Calculated properties

[r2SCAN] Ti3Pd4In2 (space group C2/m): rigidity modulus = 31.4 GPa, Young's modulus (Y) = 87.7 GPa, Poisson ratio (ν) = 0.40, ρ_calc = 8.94 g/cm³, bulk modulus (K) = 143 GPa, Ranganathan–Ostoja-Starzewski anisotropy index = 16